single Cr adatom at a close-packed step on vicinal Au(100) by r2SCAN+rVV10 => step attachment energy at the ascending step edge, relative to the terrace (negative if bound to the step) -0.302 eV
reaction Co(Me-amd)2* → Co(CH3NC(CH3)NCH2)(Me-amd)* + H* on Co/Si-terminated CoSi(100) precovered with 2.6 Me-amd per nm², 1.56 nm² cell, Me-amd: N,N'-dimethylacetamidinate by r2SCAN+rVV10//rev-vdW-DF2 (remark: the same calculation in rev-vdW-DF2 missed its lab check on clean surfaces' barriers; the surface itself rearranges; the energy of spin polarization is rev-vdW-DF2's; the layer rearranges into a higher form than its reference, and a lower one may exist; the clean surface was searched harder than the layer; the slab's lower magnetic state isn't used; may be bound too weakly, as this method favours another spin; it binds differently on the clean surface) => change in apparent activation energy relative to the clean surface, both measured from the gas phase 3.80 eV
oxidative reaction of H2SO5 with the Ge–H bond of GeH2(SiH3)–H (a molecular model of SiGe) in aqueous medium, concerted oxidation pathway, 3 extra explicit waters, 1 mol L⁻¹ pre-associated etchant by LC-ωPBE-D3(BJ)/SMD//B3LYP-D4 (remark: this method missed its lab check; the change with temperature is unreliable; B3LYP-D4 and ωB97M-V disagree, so the saddle may be misplaced; ωB97M-V's barriers for Ge and SiGe are far above those from measured etch rates) => log₁₀(k_TST/s⁻¹) per bond (80 °C, [preassociated etchant] = 1 M) -10.7, log₁₀(k_TST/s⁻¹) per bond (130 °C, [preassociated etchant] = 1 M) -8.8
surface reaction HCOOH_ads → CHOH_ads + O_ads on Mo(321) with 7.2 × 10¹⁴ cm⁻² of preadsorbed Cl, slab area 1.11 × 10⁻¹⁴ cm² per cell by harmonic transition-state theory on RPBE//rev-vdW-DF2 (remark: the layer rearranges into a higher form than its reference, and a lower one may exist; the reactant is unbound in this method, so this means little) => lg(k_fwd/s⁻¹) at 200 °C 8.9, lg(k_fwd/s⁻¹) at 300 °C 9.6, lg(k_fwd/s⁻¹) at 400 °C 10.2